First-principles data

| compound | space group | method | result |
|---|---|---|---|
| Ga2La2SrZn2 | R-3m | r2SCAN | electrons per atom (filled shells, Ga 4s) 1.4; band centre from the Fermi level (filled shells, Ga 4s) -6.44 eV; electrons per atom (filled shells, Ga 4p) 3.0; band centre from the Fermi level (filled shells, Ga 4p) -1.99 eV |
| Cu4Ge4Yb3 | Immm | r2SCAN | electrons per atom (filled shells, Yb 5d) 2.1; band centre from the Fermi level (filled shells, Yb 5d) -3.62 eV; electrons per atom (filled shells, Yb 4f) 13.6; band centre from the Fermi level (filled shells, Yb 4f) -0.75 eV; electrons per atom (filled shells, Cu 3d) 9.7; band centre from the Fermi level (filled shells, Cu 3d) -3.14 eV |
| Ba7BiS5 | Cmcm | r²SCAN+rVV10 | electrons per atom (filled shells, S 3p) 5.5; band centre from the Fermi level (filled shells, S 3p) -3.51 eV |
| CaNi4Ga | Cmmm | r2SCAN | electrons per atom (filled shells, Ni 3d) 8.9; band centre from the Fermi level (filled shells, Ni 3d) -1.66 eV; electrons per atom (filled shells, Ga 4s) 1.4; band centre from the Fermi level (filled shells, Ga 4s) -7.17 eV; electrons per atom (filled shells, Ga 4p) 2.7; band centre from the Fermi level (filled shells, Ga 4p) -3.39 eV |